Computed values

AlYSi (space group Cmcm, no. 63) by r²SCAN -> bare Drude plasma energy 4.31 eV, smallest eigenvalue of the unscreened plasma frequency tensor 3.13 eV, energy of the lowest-lying plasmon 15.39 eV, solar absorptivity of the opaque material 45 %, fraction of daylight transmitted by a 10-nm-thick film 21 %, width of the hyperbolic frequency range 0.00 eV
Fe2CsS3 (space group Cmcm, no. 63) by HSE -> theoretical E_g^dir 2.48 eV